Calculated properties

Compound  Space group  System  Theory  Remark  Result
monoclinic HfO2  P21/c  C on O's site next to interstitial H, charge -1, at a 4-fold site of O, C1 symmetry, local vibrational mode: the highest of 2, mainly a stretch of C-H  DFT (r2SCAN)  -  share of the mode's kinetic energy (on the defect's H) 0.92; share of the mode's kinetic energy (on the defect's C) 0.08
beta-Si3N4  P63/m  Ti on Si's site next to interstitial H, charge -1, Cs symmetry, local vibrational mode: the 4th highest of 8, mostly of atoms other than the defect's H  DFT (r2SCAN)  may lie within the host's longitudinal optical band  share of the mode's kinetic energy (on an N 2.06 Å from the defect's H, the higher in share of 2 such) 0.38; share of the mode's kinetic energy (on an N 2.06 Å from the defect's H, the lower in share of 2 such) 0.36; share of the mode's kinetic energy (on a Si 1.78 Å from the defect's H, the higher in share of 2 such) 0.03; share of the mode's kinetic energy (on a Si 1.78 Å from the defect's H, the lower in share of 2 such) 0.03
alpha-quartz SiO2  P3221  defect pair of silicon-site carbon and potassium in an interstitial position, charge +1, C1 symmetry, local vibrational mode: the 3rd highest of 4, in a phonon gap  DFT (r2SCAN)  may depend on the cell's size and k-points  share of the mode's kinetic energy (on an O 1.43 Å from the defect's C, the lower in share of 2 such) 0.04; angle of the motion from the c axis (for the defect's C) 36 degrees
4H-SiC  -  defect pair of silicon-site boron and fluorine in an interstitial position, 4H polytype, charge 0, Cs symmetry, local vibrational mode: the 2nd highest of 4, mostly of atoms other than the defect's F and B, in a phonon gap  DFT (r2SCAN)  the structure may be metastable in r2SCAN  share of the mode's kinetic energy (on a C 1.71 Å from the defect's B, the higher in share of 2 such) 0.33; share of the mode's kinetic energy (on a C 1.71 Å from the defect's B, the lower in share of 2 such) 0.27; share of the mode's kinetic energy (on the defect's B) 0.09